According to DFT-r2SCAN, In<sub>4</sub>PAs<sub>2</sub>Sb (#111) has a cell parameter a of 6.174 Å and a length of lattice vector c of 6.166 Å.
At the DFT-r2SCAN level, the TaTiC (11-20) surface (#156) (6.1 Å film) shows a density of states within about 0.2 eV of the Fermi energy of 0.740 states/eV per atom.
According to DFT-r2SCAN, NbTaTi<sub>2</sub>Se<sub>8</sub> (#8) (remark: doubtful: it includes the strain energy of another functional's geometry) has a mixing energy relative to TiNbSe<sub>4</sub> and TiTaSe<sub>4</sub> in the C2/m structure of -1.044 meV atom⁻¹.
According to MACE-MPA-0 (machine-learned potential), Au<sub>3</sub>Pd<sub>5</sub>Rh (#44) has an incompressibility of 152 GPa.
According to mBEEF, neutral antisite Au on the Cd sublattice in CdAuCsSe<sub>2</sub> (#12) (30-atom cell, from the pure elements) (remark: doubtful: it includes the strain energy of another functional's geometry) has a formation energy E<sub>f</sub> of 2.13 eV.
According to DFT-r2SCAN, TiInAg<sub>3</sub>Se<sub>4</sub> (#215) has a formation energy of -0.55 eV per atom.
At the BEEF-vdW level, Pd substituting for Co in a sheet of CoO2 (1 in 12) shows a work function Φ of 8.05 eV.
At the PET-MAD-S 1.6 (machine-learned potential) level, a neutral F interstitial in Sc4C2F (R-3m) (28-atom cell, from the pure elements) (remark: doubtful: the cells may differ in a second way, such as a distortion that only some of them made, so their differences needn't come from the stated change) shows a formation energy E<sub>f</sub> of -5.91 eV.
At the r2SCAN+D3(BJ) level, the neutral O interstitial in ZnZr<sub>2</sub>ScN (#123) (30-atom cell) shows a density of states within about 0.4 eV of the Fermi energy of 0.497 states/eV per atom.
According to DFT-HSE06, a neutral Ni vacancy in RhNiAuIn (F-43m) (32-atom cell) has a density of states within about 0.4 eV of the Fermi energy of 0.288 states/eV per atom.
At the DFT-PBEsol level, the neutral H interstitial in WTa<sub>3</sub> (#166) (32-atom cell) shows a density of states within about 0.4 eV of the Fermi energy of 0.995 states/eV per atom.
According to DFT-PBEsol, the AuRuTa (110) surface (#107) (11.7 Å film) has a surface formation energy of 2.13 J/m2.